Calculated properties

Y_1 on clean RuAl(110) | transition-state theory on RPBE with rev-vdW-DF2's prefactor (remark: the same calculation in r2SCAN+rVV10 missed its lab check on barriers) | Γ$_{hop}$ per path in the easiest direction at 25 °C: 18000 s⁻¹ | Γ$_{hop}$ per path in the easiest direction at 100 °C: 860000 s⁻¹ | Γ$_{hop}$ per path in the easiest direction at 250 °C: 7e+07 s⁻¹ | Γ$_{hop}$ per path in the easiest direction at 400 °C: 8.1e+08 s⁻¹
α-quartz SiO2 (P3221), Tc on Si's site, net spin 3 μB at charge -2 and 4 μB at charge -3, in a metastable form at charge -2 | HISS + one-dimensional multiphonon theory with HSE06 coupling (remark: an unsure charge correction; the repulsion is overstated; such values missed their lab check badly, and real capture can be far faster) | σ$_{n}$ (direct multiphonon, 300 K, q = -2): 2.9e-23 cm²
(2×2)-O_fcc/Ir(111) at θ_O = 0.25, surface O atom (bonded to 3 Ir, and to Al of the adsorbate; 0.1 Å above the adsorbate-free surface's top heavy atom) beside intact adsorbed AlMeCl2, surface coverage 0.98 nm⁻² | PBEsol ΔSCF on r2SCAN+rVV10 geometries (remark: its lab check passed, but had no case like this; at best metastable, as a reacted form is lower) | O 1s core-level binding energy relative to E$_{F}$ (calibrated against one experimental peak): 530.79 eV
the gas-phase ligand exchange GaH2(CH3) + SiH4 → GaH3 + SiH3CH3 | CCSD(T)//ωB97X-D3(BJ) (remark: not checked against measurements) | reaction enthalpy ΔH$_{r}$ (298 K): -3.2 kJ mol⁻¹
F_1 on clean MgO(100) | transition-state theory on rev-vdW-DF2 with r2SCAN+rVV10's prefactor (remark: the same calculation in r2SCAN+rVV10 missed its lab check on barriers; only a scale, as the barrier is under 3 kT) | Γ$_{hop}$ per path in the easiest direction at 25 °C: 2.1e+12 s⁻¹ | Γ$_{hop}$ per path in the easiest direction at 100 °C: 2.4e+12 s⁻¹ | Γ$_{hop}$ per path in the easiest direction at 250 °C: 2.7e+12 s⁻¹ | Γ$_{hop}$ per path in the easiest direction at 400 °C: 2.9e+12 s⁻¹
CCCHCC adsorbed on Al/Co-terminated CoAl(110) precovered with 4.4 O per nm², 0.91 nm² cell | rev-vdW-DF2 (remark: the layer rearranges into a lower form than its reference) | net charge of the adsorbed species by Bader analysis: -1.93 e | ΔWF on adsorption: -0.24 eV | largest harmonic frequency of the adsorbed species: 3043 cm^-1
o-HfO$_{2}$ (Pca2$_{1}$, No. 29), Sc$_{\mathrm{Hf}}$ center, charge 0, spin 1/2, about C1 symmetry, nucleus: O with 3 Hf at 2.10 to 2.19 Å and 1 Sc at 2.31 Å, 2.77 Å from the atom with the most spin | HSE (remark: a lower, rearranged state exists; the electron may be partly the host's own) | oxygen-17 hyperfine interaction tensor eigenvalue closest to zero: -0.03 MHz | principal component of A(¹⁷O) with the second-largest magnitude: 0.03 MHz | principal component of A(¹⁷O) with the largest absolute value: -12.0 MHz | core spin-polarisation contribution to A$_{iso}$(¹⁷O): 3.10 MHz
a bilayer of α-In2Se3-type In2S3 (fourfold side down) on α-In2Se3-type In2S3 (fourfold side up) midway between AcBbA BcCaB and AcBbA CaAbC stacking, at +4% biaxial strain, sites lettered from the bottom, anions in capitals | optB86b-vdW (remark: not checked against measurements) | bilayer energy minus that of the AcBbA BcCaB stacking order: 28.73 meV per unit cell | d$_{int}$ (distance between the layers' facing atomic planes): 3.040 angstrom
a-InGaZnO (In:Ga:Zn = 2:1:3), In atom (bonded to 6 O; 3.91 Å from the defect) at an O vacancy holding one H (charge +1; as H on metal; the missing O was bonded to 2 In, 1 Ga and 1 Zn; nearest metals Ga at 1.7 Å, In at 2.2 Å, In at 2.5 Å, Zn at 2.5 Å and Ga at 3.2 Å) | HSE06 on r2SCAN geometries (remark: such values missed their lab check, which had only other elements; a learned potential made the glass; the sign means little, as η is near 1) | ¹¹⁵In NMR quadrupolar coupling parameter C_Q: -162 MHz
F-terminated α-Al$_{2}$O$_{3}$(0001) (10.2 F/nm²), reaction Al(HCOO)* + F* + HCOOH(g) → Al(HCOO)2* + HF(g) at a top Al atom (originally bonded to 3 F and 3 O), surface: rebuilt, cell area: 1.37 nm² | HSE06-D3(BJ)//r2SCAN+rVV10 (remark: not checked against measurements; the surface has many rebuilt forms, and lower ones may exist) | reaction energy of ligand uptake: -0.32 eV
polar o-phase ZrO$_{2}$ with Ce replacing 12.5% of the cations plane by plane, in adjacent cation planes normal to its a axis, variable-cell relaxation to zero stress, Zr$_{28}$Ce$_{4}$O$_{64}$ supercell | HSE (remark: not checked against measurements) | mean optical dielectric constant: 4.80
GaN(0001), with NH2 on three in four of the top Ga atoms and NH3 on the rest, after adsorbing 1.9 HF per nm², 1.05 nm² cell | r2SCAN+rVV10 (remark: the polar slab has an unscreened field) | mean Bader charge before the modification, lifted surface N bonded to 1 H of the added atoms: -1.30 e | mean net Bader charge after modification, lifted surface N atoms bonded to 1 added H atoms: -1.11 e